Sc₂BiSe (space group P6₃/mmc) / r2SCAN+rVV10, for the best-conducting or the mean polarisation (remark: above a zero of ε1 at 1.19 eV that is too damped to count) / Epl of the lowest plasmon mode (best-conducting or average polarization): 16.27 eV
Zr₃Nb₂Ge₃ (0001) (space group P6₃/mcm) / r²SCAN / surface energy σ: 2.0 J/m²
Sc3Ir4Al (space group Pmmm) / phonons alone in r2SCAN, at 300 K / electron λ_mfp (300 K, r2SCAN): 124.5 nm
Y₂Ge₂O₇ (010) (space group P2₁/c) / r²SCAN / surface energy σ: 1.1 J/m²
Ni₆SbTe₂ (space group I4mm) / r2SCAN+rVV10 / cell volume per atom: 15 A^3/atom
CaCu₂O₄ (space group I4₁/a) / phonons at Γ and the response to a field (r2SCAN+U+rVV10) / low-frequency dielectric constant used as input to AMSET: 11.3 / polar phonon effective energy ħω_eff: 50 meV
Zn₂AsI (space group I-42d) / r²SCAN / formation energy from the elements: -0.4 eV per atom
Y₉U₅O₂₈ (10-3) (space group P-1) / r²SCAN / surface energy σ: 0.9 J/m²
CuNi₃O₆ (space group Cmmm), double counting: fixed, bands: r2scan, kelvin: 600, wavelength: 5000 / r2SCAN+DMFT at 600 K with no U on the anions and a fixed double counting, paramagnetic, from the conductivity under 0.5 eV / ħω_p (DMFT, σ(ω) integrated from 0 to 0.5 eV): 2.11 eV
SrZr(BO₃)₂ (space group R-3) / r²SCAN / theoretical density: 4.02 g/cm3 / ΔE vs. competing phases: -3 meV per atom / cohesion energy: 6.86 eV per atom
Ti₃TaC₄ (100) (space group Pm-3m) / r²SCAN / surface energy σ: 1.8 J/m²
stannite Cu₂ZnSiS₄ / r²SCAN / theoretical minimum direct band gap: 1.66 eV; vs observed: Cu2ZnSiS4 (wurtz-stannite, Pmn21): smallest direct gap = 3.39 eV (single crystal, E perpendicular to c, extrapolated to 0 K, piezoreflectance)